{"compound": "AlAs4B3", "space_group": "No. 160", "system": "ε_[1-100] = +2%, uniaxial", "method": "PBEsol", "density of states within about 0.2 eV of the Fermi level [states/eV per atom]": 0.066, "energy relative to the unstrained cell [meV/atom]": 3.487, "uniaxial stress, positive in tension [GPa]": 3.715}
{"compound": "AlCuTi2", "space_group": "No. 47", "method": "PBEsol", "volume [Å³ per atom]": 14.7}